Simulation summary

rSCAN predicts that GeSi2C2Sn (Cm) (+1.5% biaxial strain in the (100) plane) has a volume of 16 Å3/atom.
MACE-MPA-0 (machine-learned potential) predicts that hexagonal Ag₂MgPb (P6₃/mmc) has a lowest zone-center optical phonon frequency (negative if imaginary) of -102.7 cm⁻¹.